We ran rev-vdW-DF2 on a 5-layer stack of MoSe2 in AbA BcB AbA BcB CaC stacking (sites lettered from the bottom, anions in capitals) (remark: not checked against measurements; sensitive to the choice of valence shells) and found that its van der Waals gap between the facing atomic planes of layers 1 and 2 from the bottom is 3.154 Å, its van der Waals gap between the facing atomic planes of layers 2 and 3 from the bottom is 3.156 Å, its van der Waals gap between the facing atomic planes of layers 3 and 4 from the bottom is 3.156 Å and its van der Waals gap between the facing atomic planes of layers 4 and 5 from the bottom is 3.154 Å.